Computed values

When CH3CH(CH3)OH* → CH3CH(CH2)OH* + H* on Ru(0001) precovered with 1.3 dmpd nm⁻² (1.59 nm² cell, dmpd: 2,4-dimethylpentadienyl) is calculated with harmonic transition-state theory on RPBE//rev-vdW-DF2 (remark: any barrier to entering the layer is left out; may be too fast, as any rise to the separated fragments isn't counted), the log10(reaction probability per collision from the gas) at 300 °C, site blocking by the layer ignored is -14.6.
When the reaction Ni(dmap)2* → Ni(CH3N(CH3)CH2C(CH3)O)(dmap)* + H* on Ni/Si-terminated NiSi(111) precovered with 3.9 I per nm² (1.54 nm² cell, dmap: 1-dimethylamino-2-propoxide) is calculated with harmonic transition-state theory on r2SCAN+rVV10//rev-vdW-DF2 (remark: the same calculation in rev-vdW-DF2 missed its lab check on clean surfaces' barriers; the saddle has no imaginary mode on a rigid slab; any barrier to entering the layer is left out; may be too fast, as any rise to the separated fragments isn't counted), the log10(reaction probability per collision from the gas) at 300 °C, site blocking by the layer ignored is 0.0.
We ran harmonic transition-state theory on rev-vdW-DF2 on the reaction ScCp2Cl* → ScCp2* + Cl* on Al/Sc-terminated Al3Sc(111) precovered with 10.3 Sc per nm² (slab cell with a surface area of 2.03 nm²) (remark: this method missed its lab check on clean surfaces' barriers; the program warned about an electronic state; may be too fast, as any rise to the separated fragments isn't counted) and found that its log10 of the reactive sticking coefficient at 300 °C is 0.0.
We ran harmonic transition-state theory on optB88-vdW//rev-vdW-DF2 on the reaction Mo((CH3)3CN)2Cl2* → Mo(CH3C(CH2)(CH3)N)((CH3)3CN)Cl2* + H* on Mo(110) precovered with 6.8 Cl per nm² (1.75 nm² cell) (remark: the same calculation in rev-vdW-DF2 missed its lab check on clean surfaces' barriers; may be too fast, as any rise to the separated fragments isn't counted) and found that its log10(reaction probability per collision from the gas) at 300 °C, site blocking by the layer ignored is -0.3.
When the reaction Al(CH3)3* → Al(CH3)2* + CH3* on Al-terminated γ-TiAl(110) precovered with 4.4 N(CH3)2 per nm² (slab cell with a surface area of 1.37 nm²) is calculated with harmonic transition-state theory on rev-vdW-DF2 (remark: this method missed its lab check on clean surfaces' barriers; the saddle has no imaginary mode on a rigid slab; the layer rearranges into a higher form than its reference, and a lower one may exist), the log10(reaction probability per collision from the gas) at 300 °C, site blocking by the layer ignored is -16.3.
When the reaction Rh(CH2CHCHCH2)(Cp)* → Rh(Cp)* + CH2CHCHCH2* on Rh(111) precovered with 12.7 H per nm² (slab cell with a surface area of 1.57 nm²) is calculated with harmonic transition-state theory on r2SCAN+rVV10//rev-vdW-DF2 (remark: the same calculation in rev-vdW-DF2 missed its lab check on clean surfaces' barriers; no saddle was found on the path; the slab's lower magnetic state isn't used; may be too fast, as any rise to the separated fragments isn't counted), the log10(reaction probability per collision from the gas) at 300 °C, site blocking by the layer ignored is 0.0.
We ran harmonic transition-state theory on RPBE//rev-vdW-DF2 on the reaction O2* → 2 O* on Ir(111) precovered with 7.8 Cl per nm² (1.03 nm² cell) (remark: the layer rearranges into a higher form than its reference, and a lower one may exist; the search may have missed a lower arrangement of the layer; any barrier to entering the layer is left out) and found that its log10(reaction probability per collision from the gas) at 300 °C, site blocking by the layer ignored is -6.2.
When the reaction Al(CH3CH(CH2)CH3)3* → Al(CH3CH(CH2)CH3)2* + CH3CH(CH2)CH3* on Al-terminated RuAl(100) precovered with 2.5 (Cp) per nm² (slab cell with a surface area of 1.61 nm²) is calculated with harmonic transition-state theory on RPBE//rev-vdW-DF2 (remark: may be too fast, as any rise to the separated fragments isn't counted), the log10(reaction probability per collision from the gas) at 300 °C, site blocking by the layer ignored is -29.8.
When loss of SiH3 from adsorbed Si3H8, giving SiH3SiH2* and SiH3*, on Si-terminated TaSi2(10-12) already carrying 7.9 CH3 per nm² (slab cell with a surface area of 1.53 nm²) is calculated with harmonic transition-state theory on rev-vdW-DF2 (remark: this method missed its lab check on clean surfaces' barriers; the layer has a lower arrangement that the search missed; the surface itself rearranges; counts from the reactant's rearranged layer; the top may be too high, as its layer is in a higher form than the reactant's; any barrier to entering the layer is left out; further bonds break past the saddle), the log10(reaction probability per collision from the gas) at 300 °C, site blocking by the layer ignored is -12.1.
We ran harmonic transition-state theory on r2SCAN+rVV10//rev-vdW-DF2 on the reaction Si3H8* → SiH3SiH2* + SiH3* on Ru/Si-terminated CsCl-type RuSi(110) precovered with 3.1 PF3 per nm² (slab cell with a surface area of 0.97 nm²) (remark: the same calculation in rev-vdW-DF2 missed its lab check on clean surfaces' barriers; the saddle has no imaginary mode on a rigid slab; the barrier may be too low, as DFT didn't follow the whole path) and found that its log10(reaction probability per collision from the gas) at 300 °C, site blocking by the layer ignored is 0.0.
When SiCl4(a) → SiCl3(a) + Cl(a) on Si-terminated t-WSi2(112) predosed to a coverage of 2.4 O atoms/nm² (slab cell with a surface area of 1.24 nm²) is calculated with harmonic transition-state theory on r2SCAN+rVV10//rev-vdW-DF2 (remark: the same calculation in rev-vdW-DF2 missed its lab check on clean surfaces' barriers; the layer has a lower arrangement that the search missed; counts from the reactant's rearranged layer; the top may be too high, as its layer is in a higher form than the reactant's), the log10(reaction probability per collision from the gas) at 300 °C, site blocking by the layer ignored is -8.3.
We ran harmonic transition-state theory on RPBE//rev-vdW-DF2 on the reaction AlCl3* → AlCl2* + Cl* on Al-terminated θ-CuAl2(001) precovered with 2.2 dmap per nm² (1.83 nm² cell, dmap: 1-dimethylamino-2-propoxide) (remark: the layer rearranges into a higher form than its reference, and a lower one may exist; may be too fast, as any rise to the separated fragments isn't counted) and found that its log10(reaction probability per collision from the gas) at 300 °C, site blocking by the layer ignored is -7.7.